Simulation summary

HSE06 on r2SCAN+rVV10 geometries run on Pca2_1 ZrO2 (010) slab in vacuum (6 cation layers), polar axis along c, 2 HF adsorbed on each surface per 27 Å² cell (remark: not checked against measurements; sensitive to the arrangement of H) finished: absolute vacuum-level difference between the two surfaces = 0.15 eV, ionisation energy minus that of the adsorbate-free film (taken from the bulk valence band edge, mean of both sides) = -0.42 eV
LDA on r2SCAN+rVV10 geometries run on free-standing (001) slab of monoclinic (P21/c) Hf0.5Zr0.5O2 with 6 cation layers, alternating planes of hafnium and zirconium, uptake of 1 NH3 per 27 Å² cell on each face (remark: not checked against measurements; sensitive to the arrangement of H) finished: absolute vacuum-level difference between the two surfaces = 0.14 eV
LDA on r2SCAN+rVV10 geometries run on slab model of the tetragonal HfO2 (001) surface (P42/nmc, free-standing, 4 cation layers), planes indexed using lattice constants 3.6, 3.6, 5.2 Å, after adsorption of 2 H2O on each face of the 25 Å² cell (remark: not checked against measurements; the film left that phase as it relaxed, and what it became depends on the search; sensitive to the arrangement of H) finished: absolute vacuum-level difference between the two surfaces = 0.00 eV